According to HSE06-D3(BJ)//r²SCAN+rVV10, the reaction Mg* + SiCl4(g) → [1 Si in Mg's place, with 2 Cl adsorbed]* + MgCl2(g) at a top Mg atom (originally bonded to 5 O) on MgO(100) at zero adsorbate coverage (surface unit cell of 1.41 nm²) (remark: not checked against measurements) has a conversion reaction energy of -0.49 eV.
At the LAK on r²SCAN geometries level, a Zn atom (bonded to 4 O; 2.61 Å from the defect) at interstitial H (charge +1; as a hydroxyl; nearest metals In at 2.6 Å, Zn at 2.6 Å, In at 2.6 Å, Ga at 2.7 Å and Zn at 2.9 Å) in amorphous InGaZnO4 cooled from the melt at 3 K/ps (remark: such values missed their lab check; a learned potential made the glass; includes a lasting rearrangement of the glass) shows a ⁶⁷Zn quadrupole coupling constant (C_Q) of 17.0 MHz.
At the DFT (PBEsol) level, S at the Σ27 (115)[1-10] symmetric tilt grain boundary in fcc Cu (one solute atom per 1.00 nm²) (remark: the same calculation in r2SCAN missed its lab check) shows an energy change on moving the solute from a substitutional site in bulk Cu to the most stable segregation site of -0.33 eV.
According to RPBE//rev-vdW-DF2, the reaction NH* + O* → OH* + N* on Ni/Si-terminated NiSi(010) (axes b < a < c) has an activation energy relative to the separately adsorbed reactants of 1.65 eV.
According to PBE0-D3(BJ)//ωB97X-D3(BJ), the gas-phase dissociative electron attachment e⁻ + Rh(NMe2) → Rh⁻ + NMe2 (remark: not checked against measurements; an atom's spin-orbit lowering may be too small) has a reaction threshold energy from thermochemistry at 0 K of 1.21 eV.
At the DFT (PBEsol) level, a single Ni adatom on clean Ge(100)-p(2×2) with buckled dimers (surface reactions not excluded) (remark: the same calculation in r2SCAN+rVV10 missed its lab check; an atom lies within the surface; it reacts with the surface, and a lower structure may well be missing) shows an Eb = E_slab + E_atom − E_slab+atom of 4.81 eV.
At the ωB97X-D3(BJ) level, gaseous TaO⁺ (triplet, cation of: tantalum monoxide) shows a Hirshfeld partial charge on tantalum of 1.23 e, a Hirshfeld partial charge on oxygen of -0.23 e, a Hirshfeld spin population on the Ta atom of 2.03 and a Hirshfeld spin population on the O atom of -0.03.
At the a mean-field microkinetic model on rev-vdW-DF2 (worse than guessing on published processes) level, CoSi grown by thermal ALD on Co/Si-terminated CoSi(100) with sequential pulses of Co(Me-AMD)2 and then Si2H6 (doses: 10 Pa for 2 s then 100 Pa for 10 s, with 5 s purges, Me-amd: N,N'-dimethylacetamidinate) (remark: this model missed its lab check; growth from the precursor alone may be false; the precursor already loosens a ligand as it lands; the model has no sink for the precursor's carbon, so any that stays limits growth; by-products leave only because the model's crowding weakens their binding; unlimited, CVD-like growth from an endless supply of gas, off the film's composition, with solid C favoured) shows a net Co atom uptake per ALD cycle at 100 °C of 2.5 atoms/nm², a net Si atom uptake per ALD cycle at 100 °C of 5.0 atoms/nm², a net Co atom uptake per ALD cycle at 300 °C of 17000 atoms/nm², a net Si atom uptake per ALD cycle at 300 °C of 34000 atoms/nm², a net Co atom uptake per ALD cycle at 400 °C of 72000 atoms/nm² and a net Si atom uptake per ALD cycle at 400 °C of 140000 atoms/nm².